hydrogen-terminated Si(111) surface, reaction BCl3(g) + H* → BCl2* + HCl(g) (exchange with a surface group; the two bonds swap partners) at a surface Si atom, 1.15 nm² cell by r2SCAN+rVV10 (remark: its k-points omit Γ, so the gap may be too wide) → theoretical gap between the highest occupied and lowest unoccupied levels of the unreacted thin slab (surface states included) 1.26 eV, theoretical thin-slab E_g at the TS including surface states 1.27 eV, theoretical HOMO–LUMO gap of the thin slab after reaction (including surface states, any gaseous by-product removed) 1.26 eV